DFT results

Compound & Case & Theory & Remark & Result \\
\hline
bcc Mo(110) / L12 Ni3Si(111) junction & stacking from bottom to top, 12:4 coincidence cell, strain ≤ 2.5%, close-packed rows rotated by 7° from one crystal to the next & DFT (r2SCAN) & an idealized interface & net Bader charge per unit area of the lower Mo 2.9 e/nm²; Bader-partitioned net charge per unit area of the upper Ni$_{3}$Si -2.9 e/nm² \\
the bcc Mo(110) / C49 ZrSi2(001) junction & listed from the bottom up, matched at 12:3 surface cells, strained by up to 1.9%, each crystal's close-packed rows turned from the last one's by 17° & DFT (r2SCAN) & an idealized interface & net Bader charge per unit area of the lower Mo 0.6 e/nm²; Bader-partitioned net charge per unit area of the upper ZrSi$_{2}$ -0.6 e/nm² \\
bcc Mo(110) / Pmmn Cu3Al(100) junction & stacking from bottom to top, 10:3 coincidence cell, strain ≤ 1.1%, close-packed rows rotated by 5° from one crystal to the next & DFT (r2SCAN) & an idealized interface & net Bader charge per unit area of the lower Mo 0.6 e/nm²; Bader-partitioned net charge per unit area of the upper Cu$_{3}$Al -0.6 e/nm² \\
the bcc Mo(110) / CsCl-type RuAl(110) junction & listed from the bottom up, matched at 4:2 surface cells, strained by up to 2.8%, close-packed rows parallel & DFT (r2SCAN) & an idealized interface & net Bader charge per unit area of the lower Mo 0.7 e/nm²; Bader-partitioned net charge per unit area of the upper RuAl -0.7 e/nm² \\
bcc Mo/fcc Ir heterointerface with Mo(110) ∥ Ir(111) as the contact planes & min. energy of 3 small samples, bottom → top, 14:15 in-plane cells, strain ε$_{max}$ = 1.1%, twist θ = 11° between close-packed rows, ~25 at.% randomly swapped between the two interface planes & DFT (r2SCAN) & the mixing is imposed, and needn't be stable & net Bader charge per unit area of the lower Mo 10.6 e/nm²; net sheet charge density of the upper Ir (Bader partitioning) -10.6 e/nm² \\
bcc Mo(110) / one sheet of 2H-MoS2 / bcc Mo(110) junction & listed from the bottom up, matched at 6:5:6 surface cells, strained by up to 1.5%, each crystal's close-packed rows turned from the last one's by 19° then 19°, taking the sheet's zigzag rows & r2SCAN+rVV10 & an idealized interface & net Bader charge per unit area of the lower Mo 3.9 e/nm²; net Bader charge per area of the 2H-MoS2 -7.8 e/nm²; net sheet charge density of the upper Mo (Bader partitioning) 3.9 e/nm² \\
the bcc Mo(110) / 7 atomic planes of Ta-terminated rock-salt TaN(111) / bcc Mo(110) junction & listed from the bottom up, matched at 6:5:6 surface cells, strained by up to 0.9%, each crystal's close-packed rows turned from the last one's by 19° then 19° & DFT (r2SCAN) & an idealized interface & net Bader charge per unit area of the lower Mo -1.9 e/nm²; Bader charge per area on the TaN (positive = electron deficit) 3.8 e/nm²; net sheet charge density of the upper Mo (Bader partitioning) -1.9 e/nm² \\
bcc Mo(110) / about 7 Å of melt-quenched MoO2 / bcc W(110) junction & the lowest in energy of 3 small samples, listed from the bottom up, strained by up to 0.3%, close-packed rows parallel & DFT (r2SCAN) & a learned potential made the glass; the film has reacted with the leads & net Bader charge per unit area of the lower Mo 5.3 e/nm²; Bader charge per area on the MoO$_{2}$ (positive = electron deficit) -13.2 e/nm²; net sheet charge density of the upper W (Bader partitioning) 7.9 e/nm² \\